DFT results

Compound, Symmetry, Theory, Largest atom-resolved magnetic moment [μ_B], Saturation magnetisation μ_0M_s [T], Magnitude of the spin polarization at the Fermi level [%]
Hf2GeO2, I4/mmm, r2SCAN, 0.05, 0.05, 15